Simulation summary

With r2SCAN meta-GGA, we obtain for an O vacancy holding one H in amorphous Sn-Zn oxide (Sn:Zn = 1:2) (charge -1, with H bonded to Zn at 1.72 Å, Sn at 1.87 Å, and 2.63 Å from the nearest O) (remark: a learned potential made the glass; this method's wavenumbers just missed their lab check) a highest H vibrational frequency in the harmonic approximation of 1508 cm-1 and a Bader atomic charge of H of -0.45 e.